Formula & Symmetry & System & Method & Remark & Result \\
\hline
CrMoS4 & P-6m2 & As_S defect (next to 3 Cr), doped with 25% arsenic & LDA & doubtful: the moment doesn't fit the electron count, so bands are partly filled on this k-mesh & net μ_spin per cell 0.800 μB; highest spin moment of any atom 0.660 μB \\
SnHfSSe3 & P3m1 & Br_Se defect (site 2 of 3), doped with 8.33% bromine & LDA & doubtful & net μ_spin per cell 0.017 μB; highest spin moment of any atom 0.003 μB \\
diopside (CaMgSi2O6) & C2/c & Cu substituting for Mg, 1 in 4 & PBE+D3 & - & net μ_spin per cell 1 μB; highest spin moment of any atom 0.786 μB \\
ScSi2TaO8 & I-4m2 & Sb_Si defect (site 2 of 2), substituted fraction x = 1/6 & SCAN & - & net μ_spin per cell 1 μB; highest spin moment of any atom 0.202 μB \\
VSiC2 & P3m1 & Al_Si defect, substituted fraction x = 1/9 & PBE & doubtful & net μ_spin per cell 5.162 μB \\
PbCaF4 & R-3m & In_Pb defect, biaxial ε∥ = -1% in (0001) ({111} in cubic indices), 1/4 substitution & PBEsol & - & net μ_spin per cell 1 μB; highest spin moment of any atom 0.473 μB \\
AlYN2 & P3m1 & C_N defect (site 6 of 6), doped with 16.7% carbon & HSE06 & - & net μ_spin per cell 1 μB; highest spin moment of any atom 0.484 μB \\
Ga3AlS6 & R3 & Pb substituting for Ga (site 2 of 3), 1 in 9 & r2SCAN & doubtful & net μ_spin per cell 0.250 μB; highest spin moment of any atom 0.037 μB \\
MoWSe2Te2 & P-6m2 & neutral V_Mo defect, (0001) biaxial strain ε = -0.75% (indexed on the ordered crystal's axes), 24 atoms per cell & vdW-DF & doubtful: the moment doesn't fit the electron count, so bands are partly filled on this k-mesh & net μ_spin per cell 1.185 μB; highest spin moment of any atom 0.190 μB \\
AlCsO2 & Fd-3m & Zn_Al defect, substituted fraction x = 1/8 & PBEsol & - & net μ_spin per cell 0.999 μB; highest spin moment of any atom 0.117 μB \\
H2Mg2SiO5 & Cm & neutral V_H defect (site 1 of 2), simulation box of 40 atoms & HSE06 & - & net μ_spin per cell 1 μB \\
SnSi5C6 & Cm & neutral V_C defect (site 5 of 6), simulation box of 24 atoms & r2SCAN & doubtful & net μ_spin per cell 0.392 μB; highest spin moment of any atom 0.110 μB \\
ordered Si2.5Ge0.5N4 & Pm & neutral V_Si defect (site 3 of 5), simulation box of 28 atoms & rSCAN & - & net μ_spin per cell 4 μB; highest spin moment of any atom 0.408 μB \\
ordered InP0.4As0.6 & Cm & neutral In_As defect (site 3 of 3), simulation box of 30 atoms & LDA & doubtful & net μ_spin per cell 0.410 μB; highest spin moment of any atom 0.102 μB \\
H4NF & P63mc & S substituting for N, 1 in 6 & PBEsol0 & doubtful & net μ_spin per cell 0.500 μB; highest spin moment of any atom 0.006 μB \\
Ca2Sr2SiGe & Pmn2_1 & Y_Ca defect (next to 1 Ge and 3 Si), substituted fraction x = 1/8 & AM05 & doubtful & net μ_spin per cell 0.002 μB; highest spin moment of any atom 0.000 μB \\
Sc3Zn2InO8 & Cm & neutral Sc vacancy (site 1 of 3), 28-atom cell & PBE & - & net μ_spin per cell 3 μB; highest spin moment of any atom 0.247 μB \\
Li2SiO3 & Cmc21 & neutral Si vacancy, 36-atom cell & r2SCAN & - & net μ_spin per cell 2 μB; highest spin moment of any atom 0.774 μB \\
ordered Zr0.5Ti0.5S2 & P-3m1 & P_S defect (next to 3 Zr), substituted fraction x = 1/16 & LDA & doubtful & net μ_spin per cell 0.310 μB; highest spin moment of any atom 0.059 μB \\
Ti3SrBa2O9 & P4mm & Ga_Ti defect (site 2 of 3), substituted fraction x = 1/6 & optB86b-vdW & doubtful: the moment doesn't fit the electron count, so bands are partly filled on this k-mesh & net μ_spin per cell 0.524 μB; highest spin moment of any atom 0.060 μB \\
cubic Li2S & - & Cl_S defect, doped with 5% chlorine & vdW-DF-cx & doubtful & net μ_spin per cell 0.071 μB; highest spin moment of any atom 0.002 μB \\
In2SeS & P3m1 & neutral In vacancy (site 3 of 4), 32-atom cell & PBE+D3(BJ) & doubtful: the moment doesn't fit the electron count, so bands are partly filled on this k-mesh & net μ_spin per cell 0.555 μB; highest spin moment of any atom 0.050 μB \\
Si & - & neutral Cu_i defect, simulation box of 32 atoms & SCAN & doubtful & net μ_spin per cell 0.389 μB; highest spin moment of any atom 0.031 μB \\
AlGa2As2Sb & Imm2 & neutral V_Ga defect (next to 4 As), simulation box of 30 atoms & PBEsol & doubtful & net μ_spin per cell 0.136 μB; highest spin moment of any atom 0.007 μB \\
Co2Hf & Fd-3m & Ni_Co defect, substituted fraction x = 1/16 & r2SCAN & doubtful & net μ_spin per cell 14.21 μB \\
Hf2GeSiO8 & I-4 & Bi_Hf defect (site 1 of 2), substituted fraction x = 1/4 & PBEsol & doubtful & net μ_spin per cell 0.406 μB; highest spin moment of any atom 0.083 μB \\
WMo3Se6Te2 & P3m1 & Br substituting for Te (site 1 of 2), 1 in 6 & PBE+D3(BJ) & doubtful & net μ_spin per cell 0.250 μB; highest spin moment of any atom 0.059 μB \\
La2Si3O9 & P6_3/m & B_Si defect, substituted fraction x = 1/6 & LDA & - & net μ_spin per cell 0.999 μB; highest spin moment of any atom 0.299 μB \\
ordered MoS1.5Se0.5 & P-3m1 & neutral V_Mo defect (next to 6 S), simulation box of 36 atoms & PBE+D3(BJ) & doubtful: the moment doesn't fit the electron count, so bands are partly filled on this k-mesh & net μ_spin per cell 1.36 μB; highest spin moment of any atom 0.125 μB \\
Sn2GeSiO8 & Cmmm & neutral V_Sn defect, simulation box of 24 atoms & LDA & doubtful: the moment doesn't fit the electron count, so bands are partly filled on this k-mesh & net μ_spin per cell 3.638 μB; highest spin moment of any atom 0.467 μB \\
K3CsIBr3 & Pm-3m & neutral V_K defect, simulation box of 32 atoms & r2SCAN & - & net μ_spin per cell 0.990 μB; highest spin moment of any atom 0.094 μB \\
ZnCdMg2S4 & R3m & Sb_S defect (next to 1 Mg and 3 Zn), substituted fraction x = 1/16 & PBEsol & doubtful: the moment doesn't fit the electron count, so bands are partly filled on this k-mesh & net μ_spin per cell 0.562 μB; highest spin moment of any atom 0.133 μB \\